Within PBEsol+DMFT, a neutral fluorine interstitial in tetragonal PdTl2F5 [P4/mmm] (32-atom cell) is found to have a largest lasting moment of a d shell in the paramagnet of 0.526 μB and a largest instantaneous moment of a d shell of 1.141 μB.
A neutral interstitial copper atom in monoclinic RbSbO2 [C2/c] (32-atom cell) was studied in r2SCAN+D4, where its computed widest gap near the Fermi level equals 1.488 eV and its computed gap between filled and empty levels equals 0.370 eV.